1. trigonal WMoSeTe$_{3}$ [P3m1], -2% biaxial strain parallel to (0001): rev-vdW-DF2 mean atomic volume 23 Å^3/atom
2. MnFeNi2 [I-4m2]: DFT-PBEsol (remark: not the ground state) mean atomic volume 10 Å^3/atom
3. tetragonal LiCa$_{2}$LaTi$_{4}$O$_{12}$ [I4/mmm], at 16 GPa: PET-OMat-S (machine-learned potential) mean atomic volume 11 Å^3/atom
4. tetragonal BaH$_{2}$GeO$_{4}$ [I$\bar{4}$2d], at 6 GPa: DFT-r2SCAN mean atomic volume 12 Å^3/atom